Calculated properties

We ran B2GP-PLYP-D3(BJ)//ωB97X-D3(BJ) on the gas-phase dissociative ionization e⁻ + Co(MeCp)(C4H6) → Co(C4H6)⁺ + MeCp + 2 e⁻ (ligand: butadiene) (remark: not checked against measurements) and found that its thermochemical reaction threshold ΔE(0 K) is 11.23 eV.
We ran r2SCAN on HSE06 geometries on a pair made of tin incorporated on the hafnium sublattice and nitrogen incorporated on the oxygen sublattice in monoclinic hafnium oxide (P2_1/c) (charge 0, spin 1/2, on the O site with 3 Hf at a mean 2.08 Å, about C1 symmetry, nucleus: O with 3 Hf at 2.04 to 2.15 Å, 2.75 Å from the atom with the most spin) (remark: this charge is never the stable one; in a test radical the isotropic part was over 25% off the all-electron value) and found that its ¹⁷O A_iso is -15.7 MHz and its ¹⁷O dipolar hyperfine coupling T (A∥ = a_iso + 2T) is -7.04 MHz.
When a hydroxyl's O at interstitial H (charge +1) in a-InGaO (In:Ga = 1:5) is calculated with LAK on r2SCAN geometries (remark: such values missed their lab check; a learned potential made the glass; some sites include a lasting rearrangement of the glass), the ¹⁷O C_Q magnitude (mean of 32 sites) is 5.98 MHz, the smallest magnitude of C_Q = e²qQ/h for ¹⁷O among 32 sites is 3.28 MHz, the highest absolute value of C_Q(¹⁷O) across 32 sites is 7.94 MHz, the variability (1 SD) in the magnitude of the ¹⁷O QCC (C_Q) across 32 sites is 1.03 MHz, the mean magnitude of the nuclear quadrupole coupling constant C_Q of ¹⁷O over the 14 sites bonded to 2 Ga is 6.53 MHz and the absolute value of C_Q(¹⁷O), averaged over the 5 sites with 2 In + 1 Ga coordination is 5.88 MHz.
We ran rev-vdW-DF2 on the reaction Rh(C2H4)2(acac)* → Rh(C2H4)(acac)* + C2H4* on Rh(111) precovered with 5.7 NH per nm² (1.57 nm² cell, acac: acetylacetonate) (remark: this method missed its lab check on clean surfaces' barriers; the barrier may be far too high, as the path may not begin at the reactant's lowest pose; any barrier to entering the layer is left out; DFT didn't follow the whole path) and found that its TS energy vs. gas-phase reactant is 0.10 eV.